Simulation summary

Calculations on bismuth monoselenide (space group #225) with LDA (remark: doubtful: it includes the strain energy of another functional's geometry) yield an energy relative to the P-3m1 phase of 128.9 meV per atom.
With GFN1-xTB (tight binding), we obtain for bismuth monotelluride (space group #225) an energy relative to the P-3m1 phase of 172.6 meV per atom.